First-principles data

[r2SCAN meta-GGA] K2O3(ClO4) (space group Pmn21) (remark: the magnetic order is undecided): net spin moment = 0.10 μB per atom
[r2SCAN+U] RuCrF7 (space group P-1): volume = 12.4 Å^3/atom
[r2SCAN meta-GGA] TcSb2O5 (space group C2/m): volume = 16.2 Å^3/atom
[DFT (PBE)] SrSiH8 (space group I-4m2): volume = 9.8 Å^3/atom